Calculated properties

Task: estimate the RPBE//rev-vdW-DF2 result for the decomposition of surface-bound MoO2Cl2 to surface-bound MoO2Cl and Cl on Mo(110) with 5.3 coadsorbed H atoms per nm² (surface cell area 1.12 nm²) (remark: it may split as it lands).
Answer: Ea from the adsorbed reactant 0.48 eV

Task: estimate the a collision-limit estimate on CCSD(T)//PBE0-D3(BJ) result for the gas-phase reaction InMe2(CH2SiMe3) → InMe2 + CH2SiMe3 (remark: not checked against measurements).
Answer: upper-limit estimate of log10(k∞ / s⁻¹) at T = 200 °C -10.6, upper-limit estimate of log10(k∞ / s⁻¹) at T = 300 °C -5.2 and upper-limit estimate of log10(k∞ / s⁻¹) at T = 400 °C -1.5

Q: What does DLPNO-CCSD(T)/CBS//B3LYP-D4 plus ωB97M-V/SMD solvation with no outer waters give for [ScF3(H2O)3] + F⁻ = [ScF4(H2O)2]⁻ + H2O in water (remark: the same calculation in ωB97M-V/SMD missed its lab check; the method's mean absolute error on like measurements is 9.5 log units)?
A: The binding constant expressed as log10 K at 25 °C is 16.1.

Q: What does r2SCAN meta-GGA give for Ru on Ta's site in Ta (space group Im-3m)?
A: The Ru Bader charge is -1.45 e, the Ru site moment, m(Ru) is 0.0 μ_B, the relaxation volume ΔV_rel is -5.7 Å³ and the d_min(Ru-Ta) is 2.80 Å.

Q: What does r2SCAN+rVV10 give for La/F co-substituted polar orthorhombic ZrO2, La at 12.5% of the cation sublattice and F at 6.25% of the anion sublattice (zero external stress, single Zr28La4O60F4 SQS cell, concerted ferroelectric switching via tetragonal geometry) (remark: this method missed its lab check; real films switch at far lower fields)?
A: The Ec,int from the path's maximum slope, forward direction is 8.6 MV/cm and the Ec,int from the path's maximum slope, backward direction is 3.9 MV/cm.

Task: estimate the r2SCAN meta-GGA result for Ta in an interstitial position (Ta_{i}) in PZT 50/50 (Pb2ZrTiO6) (space group R3m) (remark: the guest may have taken a host atom's site; this charge state isn't settled).
Answer: dNN(Ta–O) at q = +5 1.92 Å, dNN(Ta–O) at q = +4 1.92 Å and dNN(Ta–O) at q = +3 1.92 Å

Q: What does PBEsol + Boltzmann transport with a constant relaxation time give for Al1 C3 Nb4 (space group P63/mmc) (r²SCAN geometry) (remark: the same calculation in r2SCAN missed its lab check on Hall coefficients for a constant mean free path; so anisotropic that a polycrystal's value can lie far from the mean)?
A: The ordinary Hall effect (OHE) coefficient in a weak a-axis magnetic field at 295 K (negative for electrons) is -8.48 ×10⁻¹⁰ m³/C, the weak-field ordinary Hall constant at 295 K for a c-axis field (positive if hole-like) is -3.95 ×10⁻¹⁰ m³/C and the orientation-averaged normal Hall coefficient at 295 K (low field, negative for n-type conduction) is -6.97 ×10⁻¹⁰ m³/C.

Task: estimate the rev-vdW-DF2 result for SiCl2OC(CH3)(CHC(CH3)(O))(a) fragmentation to acac(a) + SiCl2(a) on (110)-oriented CsCl-type RuSi with Ru and Si in the terminating layer (acac: acetylacetonate) (remark: this method missed its lab check).
Answer: Ea from the adsorbed reactant 1.10 eV